First-principles data

At the SevenNet-l3i5 (machine-learned potential) level, ordered Hf0.5Ti0.5F3 in Fm-3m, no. 225 shows a cell volume per atom of 17.6 A^3/atom.
At the evGW0@PBEsol level, V2Ag3LiK2O8 in P-4, no. 81 (+1% biaxial strain in the (001) plane) shows a computed lowest direct band-gap energy E_dir of 3.480 eV.
According to hybrid DFT (HSE06), VSn2Ga3Ca3O14 in P321, no. 150 (on the lattice of Ca3Al3Sn2VO14) has a computed lowest direct band-gap energy E_dir of 3.231 eV and a median optical transition energy of 9.216 eV.
According to mBJ, H4MnO2Cl2 in C2/m, no. 12 (-3% uniaxial strain along [001]) (remark: not the ground state) has a magnetic moment per atom of 0.56 μB per atom.
At the DFT (r2SCAN) level, PtPdFe4B4 in P4/m, no. 83 (no spin) shows a cell volume per atom of 9.3 A^3/atom.
According to DFT (r2SCAN), Zr4Pd4Cu4Ga2AlIn in I-42m has a lattice parameter a of 6.321 Å, a c lattice constant of 12.88 Å, a crystal density of 8.554 g/cc and an avg. NN distance rNN of 2.697 Å.
According to DFT (r2SCAN), Ti2TaPb3O9 in P-3m1, no. 164 has a lattice parameter a of 5.631 Å, a c lattice constant of 6.916 Å, a crystal density of 9.113 g/cc and an avg. NN distance rNN of 2.140 Å.
At the DFT (r2SCAN) level, MnNiBa6 in P-31c, no. 163 (remark: not the ground state) shows a crystal density of 3.794 g/cc, an avg. NN distance rNN of 3.139 Å, a lattice parameter a of 7.971 Å, a c lattice constant of 14.91 Å and a mean bond length between the Mn site and its 6 nearest neighbours of 3.411 Å.